Simulation summary

r2SCAN gives F₂OSb₂Sr₂Zr₂ [I4/mmm, No. 139] an average DOS within approximately ±0.4 eV of the Fermi level of 0.269 states/eV per atom.
optPBE-vdW gives a neutral Cu-site vacancy (12-fold site) in Cu₇Zn₂ [P-62m, No. 189] (supercell size: 27 atoms) an average DOS within approximately ±0.4 eV of the Fermi level of 0.288 states/eV per atom.
HSE06 predicts that substitutional Zn on the Al site in Al₂LaY [Fm-3m, No. 225] (1 in every 16 substituted) has an average DOS within approximately ±0.4 eV of the Fermi level of 0.326 states/eV per atom.
rSCAN gives Au₃Cu₂Pd₃ [Amm2, No. 38] an average DOS within approximately ±0.4 eV of the Fermi level of 0.469 states/eV per atom.
rMS-RPBEl gives substitutional In on the Zn site (site 1 of 2) in AgGaZn₂ [R3m, No. 160] (doped with 25% indium) an average DOS within approximately ±0.4 eV of the Fermi level of 0.294 states/eV per atom.
PBEsol predicts that C₂OSc₈ [C2/m, No. 12] has an average DOS within approximately ±0.4 eV of the Fermi level of 1.045 states/eV per atom, a VRH shear modulus G of 49.51 GPa, a polycrystalline Young's modulus (Hill) of 125.3 GPa, a ν (Hill average) of 0.265, an isotropic aggregate VP of 6.698 km/s and a shear sound speed (polycrystalline) of 3.786 km/s.
r2SCAN gives D022 TaPd3 [I4/mmm] an average DOS within approximately ±0.4 eV of the Fermi level of 0.366 states/eV per atom.
HSE12s gives a neutral In-on-Sr antisite in In₃Mg₅Sr₂ [P-4m2, No. 115] (supercell size: 30 atoms) an average DOS within approximately ±0.4 eV of the Fermi level of 0.408 states/eV per atom.